We ran r²SCAN on Ba2PbSnO6 in P4/mmm (remark: doubtful) and found that its density of states within about 0.2 eV of the Fermi level is 0.022 states/eV per atom.
In the lab, TiO2 (anatase, I41/amd) shows a smallest direct gap of 3.5 eV. We ran r2SCANh on TiO2 (titanium dioxide) in Fd-3m and found that its computed smallest direct gap is 4.674 eV.
When BiSb (bismuth antimonide) in R3m is calculated with GGA-PBEsol (remark: doubtful: the gap is so narrow that the bands may be crossed or inverted), the computed band gap is 0.02 eV.
We ran GW (G₀W₀@PBE) on InGa3Al2P6 in Pm (+1% uniaxial strain parallel to [010]) and found that its computed band gap is 2.17 eV.
We ran r²SCAN on In3PAs2 in I-4m2 and found that its volume is 27.5 Å³/atom.
When a 2D form of ordered AlSe0.5S0.5 (-1.5% in-plane biaxial strain) is calculated with HSE06 (remark: doubtful), the electron affinity is 3.89 eV.
When H12CuGeN2O6 in P-1 (in the H12CuSnN2O6 lattice) is calculated with PBEsol+D3, the largest spin moment on one atom is 0.592 μB.
We ran LDA on RuPdNi2Ge4 in Pm (biaxially strained by -2.25% in the (001) plane, cell otherwise fixed) and found that its density of states within about 0.2 eV of the Fermi level is 0.285 states/eV per atom.
We ran r²SCAN on Ru3Co in Pmm2 and found that its density of states within about 0.2 eV of the Fermi level is 0.958 states/eV per atom, its mean Fermi velocity is 3.975 10⁵ m/s, its spin polarisation near the Fermi level is -1.43 % and its largest spin moment on one atom is 1.394 μB.
When LaH2F in P6/mmm (ε = +2% along [11-20], all other strain components zero) is calculated with HSE06@PBE, the computed band gap is 3.10 eV.
We ran GGA-PBEsol on Nb2W3 in Fmmm and found that its volume is 16.3 Å³/atom.
When CrO (chromium(II) oxide) in P42/mmc ((001) biaxial strain, ε = -1.6%) is calculated with r²SCAN, the volume is 11.4 Å³/atom.